Calculated properties

- monoclinic HfO2 (P21/c, No. 14), titanium–zirconium complex (TiHf–ZrHf), charge +1, spin 1/2, about C1 symmetry, nucleus: Zr with 7 O at 2.03 to 2.24 Å, part of the defect, 2.24 Å from the atom with the most spin: HSE06 hybrid DFT (remark: hardly checked against measurements for such a metal; the isotropic part lacks core polarization) Zr-91 spin-dipolar hyperfine constant A_dip (A∥ = A_iso + 2A_dip) 0.48 MHz
- cubic CaF2, substitutional cadmium on the calcium site (CdCa): r²SCAN with HSE06 band edges (remark: a further charge may be stable) highest stable charge state 0.00 e, lowest stable defect charge state -2 e
- gaseous Zn(OH)(dmap), name: (1-dimethylamino-2-propoxo)(hydroxo)zinc: G0W0@ωB97X-D3(BJ)//ωB97X-D3(BJ) (remark: not checked against measurements) BE of occupied level 14 (levels counted from the highest, degeneracies grouped) 15.3 eV, BE of occupied level 15 (levels counted from the highest, degeneracies grouped) 16.0 eV, BE of occupied level 16 (levels counted from the highest, degeneracies grouped) 16.2 eV, BE of occupied level 17 (levels counted from the highest, degeneracies grouped) 16.4 eV, BE of occupied level 18 (levels counted from the highest, degeneracies grouped) 16.5 eV, BE of occupied level 19 (levels counted from the highest, degeneracies grouped) 17.0 eV
- the gas-phase protolysis SiH(N(CH3)2)3 + PH3 → CH3N(CH3)SiH(PH2)N(CH3)CH3 + HN(CH3)2: transition-state theory with Eckart tunneling on ωB97M-V//ωB97X-D3(BJ) (remark: this method missed its lab check on rates) log10(k∞/cm³ molecule⁻¹ s⁻¹) at 100 °C -34.3, log10(k∞/cm³ molecule⁻¹ s⁻¹) at 200 °C -30.0, log10(k∞/cm³ molecule⁻¹ s⁻¹) at 300 °C -27.1, log10(k∞/cm³ molecule⁻¹ s⁻¹) at 400 °C -25.0
- amorphous Nb2O5, reaction Nb-O + HBr → Nb-Br + H-O of one molecule with one Nb-O bond, at one 3.39 Å bond picked for a low transition state, with the attacked Nb bonded to 5 O, and the leaving O to 2 Nb at angles of 113° and 134° to the bond, in the product: r²SCAN+rVV10 (remark: a learned potential made the glass; other bonds change too; the molecule falls apart with no barrier; the attacked bond doesn't fully break) distance of the departing oxygen atom from the attacked niobium atom 3.42 angstrom, distance between the attacked Nb and the Br of the molecule 2.80 angstrom, Br(molecule)–H(transferred) distance 2.70 angstrom, distance between the leaving O and the transferred H 0.98 angstrom
- NiAl (Pm-3m), in shear on (112) along [11-1], other stresses relaxed: r2SCAN meta-GGA (remark: this method missed its lab check; in r2SCAN an instability sets in before the peak) theoretical shear strength at the first true-stress peak 18.2 GPa, theoretical strength as a fraction of the shear modulus (τth/μ) 0.333
- F-43m CdTe host with sodium incorporated at 3.12% of the cadmium lattice positions (4.5×10²⁰ cm⁻³), regular array of uncharged dopant atoms, r2SCAN+rVV10-optimized cell of the undoped host, spin-orbit effects omitted: LAK on r²SCAN geometries (remark: not checked against measurements) EV − EF 0.117 eV, EC − EF 1.572 eV
- BAs (F-43m) with Be on 1.56% of the B sites (5.7×10²⁰ cm⁻³), periodic array of neutral dopants, at the undoped r2SCAN lattice, no spin-orbit coupling: HSE06 on r²SCAN geometries (remark: not checked against measurements) doped-to-undoped band velocity ratio at the Fermi surface, corrected for supercell band folding 0.99, retained spectral weight (unfolded band, Fermi surface) 94 %, Be character of the band at the Fermi surface 1.9 %, host band weight on the substitution site before doping (at the Fermi surface) 0.7 %
- α-Al2O3 (R-3c), Hg on Al's site, net spin 1 μB at charge +2 and 2 μB at charge +1: DD-r²SCAN (remark: such values missed their lab check) 0 K emission peak width (FWHM) for capture of a CBM electron by the +2 charge state 0.72 eV
- IrO2 (P42/mnm), Ag on O's site, rich limits set by the pure elements or spontaneous vacancies, ignoring other compounds: PBEsol on r²SCAN geometries (remark: not checked against measurements) solution energy of Ag under Ir-rich conditions, relative to bulk Ag 5.51 eV, solution energy of Ag under O-rich conditions, relative to bulk Ag 6.84 eV
- monoclinic ZrO2 (P21/c), C on O's site, on the O site with 3 Zr neighbours at a mean 2.09 Å, net spin 1 μB at charge +1 and 0 μB at charge 0, in a metastable form at charge 0: DD-r²SCAN (remark: one charge is never the lowest (negative U); such values missed their lab check) relaxation energy in charge state +1, from the equilibrium geometry of charge state 0 1.10 eV, S (q = +1, from the q = 0 geometry) 22, effective phonon frequency ħΩ for charge state +1 in the +1/0 configuration coordinate diagram 44 meV, relaxation energy in charge state 0, from the equilibrium geometry of charge state +1 1.05 eV, S (q = 0, from the q = +1 geometry) 21, effective phonon frequency ħΩ for charge state 0 in the +1/0 configuration coordinate diagram 44 meV
- interstitial O near the interface of Al2O3 on Ge(001), 6.7 Å into the Ge from interface 2, the lower (001) face of Ge against Al2O3, bonded to 2 Ge at charge 0: HSE06 hybrid DFT (remark: one site in one model) net spin magnetic moment in charge state 0 0.00 μ_B, O–Ge bond length, the shortest bond of the O atom, in charge state 0 1.763 angstrom, intrinsic atomic orbital charge, O atom, q = 0 -0.83 e
- vanadium interstitial in amorphous Ta39Al14N47, starting positions at the largest voids, after relaxation, mean over sites: r2SCAN meta-GGA (remark: a learned potential made the glass) QB(V) at the TS of the lowest-Ea hop 1.10 e, Bader volume of V at the saddle point of the lowest-barrier hop 11.3 Å³, magnetic moment of V at the easiest hop's saddle 1.70 μ_B, nearest-neighbour distance of V at the saddle point of the lowest-barrier hop 2.01 angstrom
- quartz (SiO2) (P3221, No. 154), zirconium–oxygen complex (Zr_Si–O_i), total spin moment of 1 μB in the +1 charge state and 0 μB in the 0 charge state: HSE06 hybrid DFT (remark: it has rearranged away from the named sites; such energies were too low in their lab check) classical (Franck-Condon) emission energy for radiative electron capture at charge +1 3.26 eV, optical ionization energy (vertical) for hole detrapping from charge +1 4.56 eV
- amorphous In-Ga-Zn oxide (In:Ga:Zn = 3:1:1), In atom (bonded to 6 O; 2.99 Å from the defect) at interstitial H (charge -1; as a hydroxyl; nearest metals Ga at 2.4 Å, Ga at 2.4 Å, In at 3.0 Å, In at 3.0 Å and Zn at 3.3 Å): HSE06 on r²SCAN geometries (remark: such values missed their lab check, which had only other elements; a learned potential made the glass; metals trap two of the electrons, and in HSE06 such forms are almost never as stable as charge +1; includes a lasting rearrangement of the glass) quadrupole coupling constant C_Q of ¹¹⁵In -165 MHz
- amorphous InGaO_x (In/Ga = 1/5), Ga atom (bonded to 4 O; 3.49 Å from the defect) at an O vacancy holding one H (charge +1; as H on metal; the missing O was bonded to 3 Ga; nearest metals Ga at 2.0 Å, Ga at 2.1 Å, Ga at 2.2 Å, In at 3.5 Å and In at 3.7 Å): LAK on r²SCAN geometries (remark: such values missed their lab check; a learned potential made the glass) ⁷¹Ga C_Q 21.9 MHz
- HfHCl2* dissociation to HfHCl* + Cl* on the HfN(100) surface exposing both Hf and N: harmonic transition-state theory on optB88-vdW//rev-vdW-DF2 (remark: the same calculation in rev-vdW-DF2 missed its lab check on barriers) log₁₀ of the forward rate constant kf (s⁻¹) at 200 °C 5.6, log₁₀ of the forward rate constant kf (s⁻¹) at 300 °C 6.9, log₁₀ of the forward rate constant kf (s⁻¹) at 400 °C 7.7, log10 of the reverse reaction rate per site in s⁻¹ at unit coverages and 300 °C 8.5
- nickel at the Σ3 (110) twist boundary in body-centered cubic molybdenum, one solute per 0.84 nm² of boundary area: DFT (PBEsol) (remark: the same calculation in r2SCAN missed its lab check) E_seg at the most favorable segregation site, relative to a substitutional site in bulk Mo (negative if bound) -0.38 eV
- Nb2N (P-31m, No. 162), Mg impurity, rich limits from the elemental reference phases or the onset of spontaneous vacancy formation, neglecting secondary compound phases: PBEsol on r²SCAN geometries (remark: the same calculation in r2SCAN missed its lab check) Nb-rich equilibrium activation enthalpy of diffusion via V_Nb, with its most stable site as the zero of energy 6.43 eV, equilibrium activation energy Q for diffusion via Nb vacancies in the N-rich limit, measured from its lowest-energy site 4.82 eV
- N on O's site in amorphous Ga-Zn oxide (Ga:Zn = 1:1), at an O site originally bonded to Ga at 1.86 Å, Ga at 1.87 Å, Zn at 1.93 Å: DD-PBE0 (remark: a learned potential made the glass; not checked against measurements, and a related check on crystals missed; one site in one model) (+/-) thermodynamic transition level below the conduction band edge 2.22 eV, (+/-) thermodynamic transition level above the valence band edge 2.20 eV
- low-density amorphous structure of InGaZnO4 at 5.53 grams per cubic centimetre, hydroxyl's O at interstitial H (charge +1): r²SCAN with half a core hole (remark: such values missed their lab check; a learned potential made the glass; some sites aren't minima in HSE06; some sites include a lasting rearrangement of the glass) max E_centroid across 37 sites for O K-edge XAS (528–548 eV, 1 eV broadening, calibrated on the measured ZnO peak) 540.59 eV, 1σ(E_centroid) for O K-edge XAS over 37 sites 0.23 eV, spectral centroid Ec of the O K-edge absorption over 528–548 eV at 1 eV broadening, calibrated using the measured ZnO peak and averaged over the 7 sites with 1 Ga + 2 Zn coordination 540.20 eV, O K-edge XAS centroid (528–548 eV, 1 eV broadening, calibrated to the measured ZnO peak, averaged over the 6 O sites bonded to 2 In) 539.91 eV, spectral centroid Ec of the O K-edge absorption over 528–548 eV at 1 eV broadening, calibrated using the measured ZnO peak and averaged over the 5 sites with 2 In + 1 Zn coordination 539.96 eV, O K-edge XAS centroid (528–548 eV, 1 eV broadening, calibrated to the measured ZnO peak, averaged over the 3 O sites bonded to 3 In) 540.03 eV
- substitutional Ga on the Si site near the interface of Si3N4 on the polar faces of GaN, 5.0 Å into the amorphous Si3N4 from interface 2, the N face, (000-1), of GaN against Si3N4, at a site bonded to 4 N: HISS (remark: one site in one model; the same calculation in HSE06 missed its lab check) defect transition level (0/-1) above EV of GaN 2.51 eV
- gaseous AlH3(NH3), name: amminetrihydridoaluminium: binary-encounter-Bethe (BEB) theory on G0W0 levels//ωB97X-D3(BJ) (remark: not checked against measurements) total ionisation cross section σ_ion for 12 eV electrons 0.655 Å², total ionisation cross section σ_ion for 15 eV electrons 1.97 Å², total ionisation cross section σ_ion for 20 eV electrons 3.87 Å², total ionisation cross section σ_ion for 30 eV electrons 6.28 Å², total ionisation cross section σ_ion for 50 eV electrons 7.78 Å², total ionisation cross section σ_ion for 70 eV electrons 7.83 Å²
- amorphous 1:2:1 indium-gallium-zinc oxide, 12 O atoms (those within 4 Å of the defect) at an O vacancy (charge +2; the missing O was bonded to 1 In, 1 Ga and 1 Zn; nearest metals Zn at 2.5 Å, In at 2.8 Å, Ga at 2.9 Å, Ga at 3.2 Å and Zn at 3.3 Å): r2SCAN meta-GGA (remark: not checked against measurements; a learned potential made the glass; without the cell's charged background, about 0.2 eV higher per unit of positive charge) mean O 1s ΔBE (initial state, same atoms, defective minus defect-free) 0.16 eV
- the first transition state in the aqueous oxidation of the Si-Si bond of SiH(OSiH3)(SiH3)-SiH3 (a cluster model of silicon's native oxide) by peracetic acid with HF, 3 further explicit waters, etchant at 1 mol/L, its parts already together, multistep oxidation; at this point: Si-O forms and 3 H transfers: B3LYP-D4/C-PCM Si–Si_LG distance (LG: leaving group) 2.353 angstrom, magnitude of the unstable-mode frequency 260 cm⁻¹, forming Si–O bond distance 2.155 angstrom, angle between the forming bond and the leaving-group bond 82 deg
- a single Mg adatom at a B step (with a triangular microfacet) of Pt(111): transition-state theory on RPBE with PBEsol's prefactor (remark: the same calculation in r2SCAN+rVV10 missed its lab check on barriers; only a scale, as the barrier is under 3 kT) single-path rate of terrace migration by hopping at 250 °C 2e+11 s⁻¹, single-path rate of terrace migration by hopping at 400 °C 3.7e+11 s⁻¹
- Al adatom defect in free-standing monolayer GaTe: dielectric-dependent range-separated hybrid r²SCAN (remark: depends on the cell's size; the same atoms are lower as another defect; such values missed their lab check) (0/-) thermodynamic transition level above the valence band edge 2.68 eV, (0/-) thermodynamic transition level below the conduction band edge 0.16 eV, (0/-1) transition level referenced to vacuum -3.41 eV
- anatase TiO2 with 1 La for Ti and 1 P for Ti in 16 formula units, lowest arrangement found, stress-free, space group P1: r²SCAN+rVV10 (remark: not checked against measurements) effective CN of La atoms 5.4, greatest distance of any La atom from its ideal site 0.27 angstrom, average P bond length 1.549 angstrom, shortest P–X bond (X = any bonded atom) 1.527 angstrom, effective CN of P atoms 4, greatest distance of any P atom from its ideal site 0.50 angstrom
- gaseous BCl(NEtMe), name: chloro(ethylmethylamido)boron: binary-encounter-Bethe (BEB) theory on G0W0 levels//ωB97X-D3(BJ) (remark: not checked against measurements) electron energy at the ionization cross section maximum 72 eV
- antiferrodistortive TiSrO3, substitutional iridium on the titanium site (IrTi), charge +2, spin 3/2, about C1 symmetry, nucleus: O with 1 Ir at 1.89 Å, 1 Ti at 2.12 Å and 2 Sr at 2.67 to 2.77 Å, 1.89 Å from the atom with the most spin, mean of 2 alike: HSE06 hybrid DFT (remark: some of the distortion may be the host's own) ¹⁷O A-tensor eigenvalue of smallest magnitude 7.29 MHz, principal component of A(¹⁷O) with the second-largest magnitude -11.6 MHz, ¹⁷O HFC principal value Aii (greatest in magnitude) -12.2 MHz, A_iso^core(¹⁷O) 9.84 MHz
- O vacancy with added NH near the interface of amorphous Al2O3 on ZnO(11-20), a-Al2O3 side of interface 1, d = 0.5 Å: HISS (remark: one site in one model; a lower structure may be missing; its depth differs with its charge; not checked against measurements) NH binding energy (positive = bound) vs. the free radical, charge state +2 before and after 1.50 eV, energy released on binding a free NH radical, EF at the VBM of ZnO 1.50 eV, E_bind (gas-phase NH radical reference, >0 = bound), EF at midgap of ZnO 1.50 eV
- cubic In2O3, magnesium–magnesium complex (MgIn–MgIn), charge -1, spin 1/2, on the In site with 6 O at a mean 2.18 Å and the In site with 6 O at a mean 2.19 Å, about C1 symmetry, nucleus: Mg with 6 O at 2.12 to 2.26 Å, part of the defect, 2.26 Å from the atom with the most spin: HSE06 hybrid DFT (remark: this charge is never the stable one) e²qQ/h for ²⁵Mg 5.78 MHz, nuclear quadrupole coupling asymmetry η 0.42, local spin population from Voronoi analysis -0.004 electrons, integrated s spin density inside the atomic PAW sphere -0.001 electrons, Np↑ − Np↓ in the atom's PAW sphere -0.001 electrons